| Compound | Symmetry | System | Theory | Remark | Result |
|---|---|---|---|---|---|
| MgLaCu2Ge2 | P-3m1 | cell parameters taken from MgLaPd2Ge2 | WC | - | density of states within about 0.2 eV of the Fermi level 0.407 states/eV per atom |
| Zr3CN2 | Cm | - | PBEsol | - | bulk modulus 224 GPa |
| HfTiNi2Ge4 | P4mm | at 10 GPa | r²SCAN | - | volume 14 Å³/atom |
| Ca4YScSe6 | C2/m | - | PBEsol | - | energy of formation -1.9 eV/atom |
| Cd7S4Te2Se | Imm2 | - | Stillinger-Weber (force field) | - | shear modulus (Hill average) 31.35 GPa; Young's modulus (Hill average) 78.73 GPa; highest zone-centre vibration of the computed cell 367.0 cm⁻¹; energy of mixing from Cd7S4Se3 and Cd7S4Te3 in the Imm2 structure 1.118 meV/atom; Poisson's ratio (Hill average) 0.256; longitudinal speed of sound in a polycrystal 4.219 km/s |
| CoWMo6 | C2/m | - | LDA | not the ground state | net moment 0.2 μB/atom |
| MgZr2C | P63/mmc | - | PBEsol | - | volume 19 Å³/atom |
| MoCu | P63/mmc | - | r²SCAN | - | energy of formation 1.1 eV/atom |
| Ba3BeN2O | P4/mmm | - | PBEsol | - | theoretical smallest direct gap 0.534 eV |
| ZrTi3Si2Ge2 | Pm | - | r²SCAN | - | theoretical band gap 0.0 eV |
| Al8P4As3Sb | P3m1 | -2.25% axial strain along [11-20] at fixed cross-section | SevenNet-0 (machine-learned potential) | - | energy relative to the unstrained cell 4.288 meV/atom; uniaxial stress, positive in tension -2.680 GPa |
| HfTi2Ag3 | P4/mmm | cell parameters taken from HfTi2Zn3 | r²SCAN | without LO-TO splitting | top optical phonon 243 cm-1 |